First-principles data

Within r2SCAN, the (100) surface of Rh5Ge3 (space group Pbam) (5.4 Å film) is found to have an average nearest-neighbor distance ⟨d$_{NN}$⟩ of 2.445 Å, a film thickness (nucleus to nucleus) of 4.348 Å and a minimum nearest-neighbour distance of 2.392 Å.